DFT results

We ran Boltzmann equation in r2SCAN+rVV10 on Ag2BaS4Sn (No. 23) and found that its relative coherence contribution to the lattice thermal conductivity at 300 K (dispersion-corrected r2SCAN) is 17.49 %, its anisotropy factor κ_lat(max)/κ_lat(min) at T = 300 K from the BTE with the r2SCAN meta-GGA is 1.54, its r2SCAN BTE phonon thermal conductivity κ_ph in the direction of poorest heat conduction at 300 K is 0.64 W/(m K), its r2SCAN+vdW average phonon linewidth-to-frequency ratio at 300 K is 7.1 % and its average lattice thermal conductivity at 300 K from the Boltzmann transport equation with r2SCAN is 0.80 W/(m K).
We ran Boltzmann equation in r2SCAN+rVV10 on Ba3Se7Th (No. 44) and found that its relative coherence contribution to the lattice thermal conductivity at 300 K (dispersion-corrected r2SCAN) is 8.38 %, its anisotropy factor κ_lat(max)/κ_lat(min) at T = 300 K from the BTE with the r2SCAN meta-GGA is 1.34, its r2SCAN BTE phonon thermal conductivity κ_ph in the direction of poorest heat conduction at 300 K is 1.32 W/(m K), its r2SCAN+vdW average phonon linewidth-to-frequency ratio at 300 K is 1.9 % and its average lattice thermal conductivity at 300 K from the Boltzmann transport equation with r2SCAN is 1.50 W/(m K).
When Hg3CdTe4 (P-43m) is calculated with Boltzmann equation in r2SCAN+rVV10, the relative coherence contribution to the lattice thermal conductivity at 300 K (dispersion-corrected r2SCAN) is 14.77 % and the r2SCAN+vdW average phonon linewidth-to-frequency ratio at 300 K is 6.4 %.
We ran Boltzmann equation in r2SCAN+rVV10 on Cu2HgSeSiTe3 (No. 8) and found that its relative coherence contribution to the lattice thermal conductivity at 300 K (dispersion-corrected r2SCAN) is 4.93 %, its anisotropy factor κ_lat(max)/κ_lat(min) at T = 300 K from the BTE with the r2SCAN meta-GGA is 1.23, its r2SCAN BTE phonon thermal conductivity κ_ph in the direction of poorest heat conduction at 300 K is 1.49 W/(m K), its r2SCAN+vdW average phonon linewidth-to-frequency ratio at 300 K is 3.1 % and its average lattice thermal conductivity at 300 K from the Boltzmann transport equation with r2SCAN is 1.71 W/(m K).
We ran Boltzmann equation in r2SCAN+rVV10 on HgCd3Te4 (P-43m) and found that its relative coherence contribution to the lattice thermal conductivity at 300 K (dispersion-corrected r2SCAN) is 7.43 %, its anisotropy factor κ_lat(max)/κ_lat(min) at T = 300 K from the BTE with the r2SCAN meta-GGA is 1.00, its r2SCAN BTE phonon thermal conductivity κ_ph in the direction of poorest heat conduction at 300 K is 1.31 W/(m K), its r2SCAN+vdW average phonon linewidth-to-frequency ratio at 300 K is 4.0 % and its average lattice thermal conductivity at 300 K from the Boltzmann transport equation with r2SCAN is 1.31 W/(m K).
When Mg3SeTe2 (No. 9) is calculated with Boltzmann equation in r2SCAN+rVV10, the relative coherence contribution to the lattice thermal conductivity at 300 K (dispersion-corrected r2SCAN) is 1.20 %, the anisotropy factor κ_lat(max)/κ_lat(min) at T = 300 K from the BTE with the r2SCAN meta-GGA is 1.15, the r2SCAN BTE phonon thermal conductivity κ_ph in the direction of poorest heat conduction at 300 K is 7.85 W/(m K), the r2SCAN+vdW average phonon linewidth-to-frequency ratio at 300 K is 0.8 % and the average lattice thermal conductivity at 300 K from the Boltzmann transport equation with r2SCAN is 8.56 W/(m K).
When Cu2HgSSiTe3 (No. 8) is calculated with Boltzmann equation in r2SCAN+rVV10, the relative coherence contribution to the lattice thermal conductivity at 300 K (dispersion-corrected r2SCAN) is 5.97 %, the anisotropy factor κ_lat(max)/κ_lat(min) at T = 300 K from the BTE with the r2SCAN meta-GGA is 1.48, the r2SCAN BTE phonon thermal conductivity κ_ph in the direction of poorest heat conduction at 300 K is 1.00 W/(m K), the r2SCAN+vdW average phonon linewidth-to-frequency ratio at 300 K is 3.6 % and the average lattice thermal conductivity at 300 K from the Boltzmann transport equation with r2SCAN is 1.28 W/(m K).
When Cu2In2TeS3 (C2) is calculated with Boltzmann equation in r2SCAN+rVV10, the relative coherence contribution to the lattice thermal conductivity at 300 K (dispersion-corrected r2SCAN) is 1.42 %, the anisotropy factor κ_lat(max)/κ_lat(min) at T = 300 K from the BTE with the r2SCAN meta-GGA is 1.11, the r2SCAN BTE phonon thermal conductivity κ_ph in the direction of poorest heat conduction at 300 K is 6.18 W/(m K), the r2SCAN+vdW average phonon linewidth-to-frequency ratio at 300 K is 2.2 % and the average lattice thermal conductivity at 300 K from the Boltzmann transport equation with r2SCAN is 6.42 W/(m K).